Calculated properties

Calculations on the HF2⁻/NH4⁺ etching of the Si-H bond of the Si(GeH3)3-H cluster (model for SiGe) in water (explicit solvation by 3 extra waters, 1 molar etchant in preassociated form, associative channel) with PBE0-D3(BJ)/SMD//B3LYP-D4 (remark: this method missed its lab check; the change with temperature is unreliable) yield a log10 of the Eyring rate constant per bond (s⁻¹) at 80 °C and 1 M preassociated etchant of -1.4. Calculations on a C atom (bonded to 3 H and In; one of 3 alike) of intact adsorbed InMe3 on β-Si3N4(0001) slab terminated by 6.0 OH and 6.0 NH per square nanometer of surface (adsorbed at a surface density of 0.67 × 10¹⁴ per cm²) with HSE06 ΔSCF on r2SCAN+rVV10 geometries (remark: its lab check passed, but had no case like this; the surface is metastable, as it has a lower form) yield a C 1s binding energy (referenced to the vacuum level of the adsorbate-free surface, calibrated to one measured line) of 288.79 eV. With r2SCAN+rVV10//rev-vdW-DF2, we obtain for adsorbed Zr(C2H4)I3 on the Al-terminated ZrAl3(110) slab in the D0₂₃ structure (remark: the same calculation in rev-vdW-DF2 missed its lab check) a formation energy taking Zr(s), CH4(g), HI(g) and H2(g) as the reference states of -5.12 eV. With PBE0-D3(BJ)/SMD//B3LYP-D4, we obtain for aqueous-phase Si–N bond breaking by H3PO4 in silicon nitride modeled by the SiF3-N(SiH3)2 cluster (6 added explicit waters, c(etchant) = 1 mol/L, along the associative path) (remark: this method missed its lab check) a relative Gibbs energy of the pre-reactive complex (25 °C, separated reactants as zero) of 33.1 kJ/mol, a ΔG at 25 °C from the separated reactants to the first transition state (Si–O bond formation with hydrogen transfer) of 38.3 kJ/mol, a free energy of intermediate 1 (adduct) at 25 °C with respect to the separated reactants of 6.7 kJ/mol, a ΔG(separated reactants → TS2) at 25 °C (H transfer) of 34.7 kJ/mol, a ΔG of the second intermediate vs. separated reactants (adduct, 25 °C) of 16.0 kJ/mol and a ΔG‡ for Si-N bond cleavage via TS3 measured from the separated reactants at 25 °C of 34.5 kJ/mol. With rev-vdW-DF2, we obtain for the reaction Ru(Me-amd)2(CO)2* → Ru(CH3NC(CH3)NCH2)(Me-amd)(CO)2* + H* on Al-terminated RuAl(100) precovered with 2.5 CH3 per nm² (1.61 nm² cell, Me-amd: N,N'-dimethylacetamidinate) (remark: the barrier may be far too high, as the path may not begin at the reactant's lowest pose) a dTS(C-H), breaking bond of 1.50 angstrom, a ν_imag of the transition state (magnitude, slab frozen) of 1344 1/cm, a net QTAIM charge on the adsorbate in the transition state of -2.39 e and a zero-point energy contribution to the forward activation barrier of -0.24 eV. Calculations on the bound Br–vacancy pair, with the vacancy on the Al site, in cubic Al2 Pt1 in Fm-3m (Br adjacent to 4 Pt and 6 Al, including the cost of creating the vacancy, HBr as Br source with H2 as by-product, elemental reservoir for the removed Al) with RPBE on rescaled r2SCAN geometries (remark: not checked against measurements) yield a solution energy E_sol excluding zero-point energy of 3.06 eV and a solution energy including r2SCAN zero-point energy of 3.06 eV. With PBEsol on HSE06 geometries, we obtain for a Ti–F defect pair (Ti_{Hf}–F_{O}) in orthorhombic Hf1 O2 in Pca21 (charge -1, spin 1, on the O site with 3 Hf at a mean 2.10 Å, about C1 symmetry, nucleus: Ti with 6 O at 2.16 to 2.39 Å and 1 F at 2.20 Å, part of the defect and with the most spin) (remark: not checked against measurements; the electron may be partly the host's own) a quadrupole coupling constant eQV_zz/h for titanium-47 of -23.9 MHz. With PBEsol ΔSCF on r2SCAN+rVV10 geometries, we obtain for an O atom (in Cl2H2O2V; bonded to H and V; accepting an H bond from O; one of 2 alike) of the adsorbed product of the step O-VOCl2* + H2O → O-VCl2(OH)2* (earlier: VOCl3 binds at O-H and loses Cl as HCl) on (101) face of alpha-cristobalite SiO2 carrying 4.9 hydroxyls per square nanometre as single silanols (adsorbed at a surface density of 0.61 × 10¹⁴ per cm²) (remark: not checked against measurements; the product may have lower forms) a ΔBE(O 1s) vs. O bonded to V in VOCl3(g) of -1.06 eV. Calculations on an O atom (bonded to 1 In and 1 Ga; 3.86 Å from the defect) at interstitial H (charge +1; as a hydroxyl; nearest metals Ga at 2.6 Å, In at 2.7 Å, In at 2.7 Å, Zn at 3.2 Å and Ga at 3.2 Å) in amorphous indium gallium zinc oxide with an atomic ratio of In:Ga:Zn = 2:3:1 with LAK on r2SCAN geometries (remark: such values missed their lab check; a learned potential made the glass; includes a lasting rearrangement of the glass) yield a ¹⁷O NMR quadrupolar coupling parameter C_Q of -5.71 MHz. With r2SCAN+rVV10, we obtain for the etch step (*O)(*Si)(*SiCl)SiCl + Cl(g) → (*O)(*SiCl)SiCl2 + *Si• (Cl• breaking the Si-Si back bond; O inserted in one of its back bonds) on Si(100)-(2×1) surface with every surface dimer terminated by one Cl per atom (1.18 nm^2 surface supercell) (remark: this method missed its lab check on barriers; no saddle was found; semilocal DFT tends to lower or remove radicals' barriers; the barrier from the intact adsorbed state is unknown) an activation energy from the initial state of 0.00 eV. Calculations on Ga on Al's site next to Y on Al's site in wurtzite AlN in P63mc (charge +1, spin 1/2, about C1 symmetry, nucleus: N with 2 Al at 1.91 to 1.95 Å, 1 Ga at 1.97 Å and 1 Y at 2.20 Å, with the most spin) with r2SCAN on HSE06 geometries yield a ¹⁴N nuclear quadrupole coupling constant of 3.60 MHz and a Voronoi spin population of the atom of 0.600 electrons. With r2SCAN+rVV10, we obtain for an individual platinum atom adsorbed on the (110) surface of copper under an equibiaxial compressive strain of 1.5% a shortest distance to an Cu atom at the transition state of the lowest-barrier hop of 2.37 angstrom, a zTS − z_top(clean) for the lowest-barrier hop of 1.16 angstrom, a net Bader charge at the saddle point of the lowest-energy hopping path of -0.59 e and a magnitude of the adatom's Hirshfeld magnetic moment (spin only) at the easiest hop's transition state of 0.00 μ_B. Calculations on interstitial hydrogen just below the iridium (111) surface (1.7 H nm⁻², minimum-energy site for 2.15 Å ≤ depth ≤ 4.3 Å) with r2SCAN+rVV10 on rescaled rev-vdW-DF2 geometries yield an incorporation energy of H with μ_H = ½ E(H2) (gas-phase molecule, negative if exothermic) of 1.03 eV. Calculations on the transition state of the gas-phase oxidative addition RhCl(PF3) + SiHCl3 → RhH(SiCl3)Cl(PF3) (triplet path, step 2 of 2) with ωB97X-D3(BJ) yield an abs(ν_imag) of 371 1/cm, a Hirshfeld group charge Q of the atoms originating from the first reactant of 0.08 e and an excess of spin-up over spin-down electrons on the first reactant's atoms of 1.61. Calculations on thermal ALD of TiSi on Si-terminated TiSi(210) (axes b < c < a) from Ti(N(CH3)2)3Cp, then Si2Cl6, then H2 (doses: 10 Pa for 2 s then 100 Pa for 10 s then 100 Pa for 10 s, with 5 s purges) with a mean-field microkinetic model on rev-vdW-DF2 (worse than guessing on published processes) (remark: this model missed its lab check; the model has no sink for the precursor's carbon, so any that stays limits growth; some by-products' volatility is assumed; no growth of TiSi, with solid TiN favoured; that may be false, as this functional puts deposition too far uphill) yield a net Si gain per ALD cycle at a substrate temperature of 100 °C of 0.00 atoms/nm², a net Ti gain per ALD cycle at a substrate temperature of 100 °C of 0.00 atoms/nm², a net Si gain per ALD cycle at a substrate temperature of 400 °C of -0.023 atoms/nm² and a net Ti gain per ALD cycle at a substrate temperature of 400 °C of -0.023 atoms/nm². Calculations on the reaction Sn-O + HBr → Sn-Br + H-O of one molecule with one Sn-O bond in a-SnO2 (for one 1.98 Å Sn–O bond selected for low product energy, attacked Sn coordinated by 6 O, leaving O by 2 Sn, Sn–O–Sn angle 125°) with PBE0-D3(BJ) on r2SCAN+rVV10 geometries (remark: the same calculation in r2SCAN+rVV10 missed its lab check on reaction energies; a learned potential made the glass; other bonds change too; the search is unsure in glasses with a metal; the molecule falls apart with no barrier; includes a lasting rearrangement of the glass) yield a reaction energy relative to the gas-phase molecule and the pristine glass (negative = exothermic) of -0.21 eV. With G0W0@ωB97X-D3(BJ)//ωB97X-D3(BJ), we obtain for gaseous InH2(OSiMe3) (name: dihydrido(trimethylsiloxo)indium) (remark: not checked against measurements) a negative of the energy of occupied level 14 relative to vacuum, counted from the highest, degenerate levels grouped of 28.8 eV. Calculations on Fe_In near the a-HfO2/a-In3GaZn2O8 interface (layer: amorphous In3GaZn2O8, distance from interface 2: 0.7 Å, bonded atoms: 6 O) with HSE (remark: one site in one model; includes a wider rearrangement of the stack) yield a trap energy ET − EV for the +1/0 transition, with respect to the a-In3GaZn2O8 valence band of 1.13 eV, an energy from the +1/0 transition level up to the amorphous In3GaZn2O8 CBM of 1.14 eV, a trap energy ET − EV for the +1/0 transition, with respect to the a-HfO2 valence band of 1.12 eV and an energy from the +1/0 transition level up to the amorphous HfO2 CBM of 4.44 eV. With rev-vdW-DF2//r2SCAN+rVV10, we obtain for the removal of one surface atom as Rh(g) on rhodium (111) surface, bare before adsorption, with 5.4 × 10¹⁴ Cl atoms/cm² adsorbed (0.75 nm^2 surface supercell) (remark: not checked against measurements; an upper bound; r2SCAN+rVV10's magnetism here may be an artefact) a ΔE_removal at the most favorable site found, with any ligands drawn from the surface of 6.92 eV. With LC-ωPBE-D3(BJ)/SMD//B3LYP-D4, we obtain for the aqueous-phase reaction between HF and Ti(OH)3(NHTiF3) forming TiF4 and Ti(OH)3(NH2) (in pure water, 1 M undissociated molecules, continuum solvation only) (remark: checked against only a few measurements; the continuum hydrates HF too weakly) a ΔG of reaction (25 °C) of -122.1 kJ/mol. With HSE06 on r2SCAN geometries, we obtain for a Zn atom (bonded to 4 O at 1.92 to 2.02 Å) (the lower in coupling of 2 such) in indium zinc oxide (amorphous, 1 In per 1 Zn) (sample 7, generated by quenching, no defect introduced) (remark: such values missed their lab check; a learned potential made the glass) a C_Q(⁶⁷Zn) of 17.2 MHz. With ωB97M-V/SMD//B3LYP-D4, we obtain for the NH3-aided aqueous reaction of water with the SiGe model cluster GeH2(OH)-SiH3 that breaks the Ge–Si bond (3 additional explicit water molecules, 1 M etchant, direct pathway without adduct formation) (remark: this method missed its lab check; ωB97M-V's barriers for Ge and SiGe are far above those from measured etch rates) a contribution of the gas-phase electronic energy to Δ‡G at T = 25 °C of 142.8 kJ/mol, an implicit solvation contribution to the free energy barrier at 25 °C of -72.9 kJ/mol, a zero-point energy contribution to the Gibbs free energy of activation at 25 °C of 6.5 kJ/mol, a thermal enthalpy contribution to the Gibbs free energy of activation at 25 °C of -0.1 kJ/mol and an entropic contribution (−TΔS‡) to the Gibbs free energy of activation at 25 °C of 49.1 kJ/mol. With rev-vdW-DF2 on r2SCAN+rVV10 geometries, we obtain for the reaction Ge-Ge + HCl → Ge-Cl + H-Ge of one molecule with one Ge-Ge bond in a-GeSe (at a representative 2.5 Å bond whose attacked Ge binds 3 Se and 1 Ge and whose leaving Ge binds 4 Ge at 82°, 107° and 112° to the bond) (remark: the same calculation in r2SCAN+rVV10 missed its lab check on reaction energies; a learned potential made the glass) a reaction energy relative to the gas-phase molecule and the pristine glass (negative = exothermic) of 0.27 eV. With r²SCAN, we obtain for an O atom (bonded to 4 Zn; 3.78 Å from the defect) at an O vacancy holding one H (charge -1; as H on metal; the missing O was bonded to 1 In and 3 Zn; nearest metals Zn at 1.8 Å, Zn at 2.0 Å, Zn at 2.2 Å, In at 2.7 Å and Zn at 3.0 Å) in indium zinc oxide (amorphous, 1 In per 5 Zn) (remark: such values missed their lab check; a learned potential made the glass; it may ionize in a larger cell; metals trap two of the electrons, and in HSE06 such forms are almost never as stable as charge +1; includes a lasting rearrangement of the glass) a ¹⁷O NMR quadrupolar coupling parameter C_Q of 3.19 MHz and an asymmetry ηQ of the quadrupole coupling tensor of 0.53.